Simulation summary

At the HSE06 level, tetragonal AgNaIn2Te4 in I-42m (in the AgCuIn2Te4 lattice) shows a calculated lowest direct bandgap of 1.237 eV and a median optical transition energy of 4.973 eV.

According to GW (G₀W₀@HSE06), alpha-cristobalite GeO2 has a calculated lowest direct bandgap of 6.971 eV. Measurements on GeO2 (rutile, P42/mnm) find a band gap of 4.68 eV.